Ru2Si on Si(111), with segregated In by r2SCAN with HSE06 band edges (remark: this method failed its lab check) -> Ec − EF at the interface 0.70 eV, EF − Ev at the interface 0.42 eV
Fm-3m InTe(111) on Pnnm InS(100) by r2SCAN+rVV10 (remark: this method failed a lab check: work of separation) -> work of separation (WoS) 0.48 J/m2
monoclinic YTaO4(001)/rhombohedral Bi2Te3(0001) stack by r2SCAN+rVV10 -> work of separation (WoS) 0.32 J/m2, minimum distance across the interface d_min 3.16 angstrom, interface dipole potential step ΔV 0.30 eV
InAs–amorphous Si0.9Al0.1O1.95 interface by dielectric-dependent PBE0 (remark: a learned potential made the glass; this method failed its lab check) -> calculated band gap of the dielectric 9.318 eV
ScCu/Ge(111) Schottky contact by r2SCAN -> interfacial energy σ -0.99 J/m2
Ti3Nb on amorphous ZrO2 by r2SCAN (remark: a learned potential made the glass; this method failed a lab check: effective work function on HfO₂) -> effective workfunction Φ_eff 3.786 eV
Pm-3n V3Sb(100) on Cmc21 Cs2S3(010) by r2SCAN+rVV10 (remark: this method failed a lab check: work of separation) -> work of separation (WoS) 1.15 J/m2
Os(0001) on top of ZrO2(101) (tetragonal zirconia type) by r2SCAN+rVV10 -> film–substrate separation 2.07 angstrom